DFT results

α-cristobalite SiO$_{2}$(101) with a single-silanol density of 4.9 nm⁻², band of the bend of OH bonded to Si (mixed with the bend of OH bonded to Ga; the lower in wavenumber of 2 such; 2 modes per cell) at the reacting site before the step Ga-O-H* + HfCl4 → Ga-O-HfCl3* + HCl (earlier: GaMe3 binds at O-H and loses Me as CH4, then H2O replaces the grafted group's Me with OH, releasing CH4 (twice)), 1.6 nm² cell
functional: rev-vdW-DF2
remark: not checked against measurements
infrared intensity (per cell, field normal to the surface): 41 km/mol